Compound, Functional, Remark, Activation barrier from the adsorbed reactant [eV]
"surface reaction cyclo[C(CH3)(SiH)CHCHCHCH]* → (MeCp)* + SiH* over Si-terminated ZrSi2(021), axis setting c < a < b", rev-vdW-DF2, this method missed its lab check, 0.30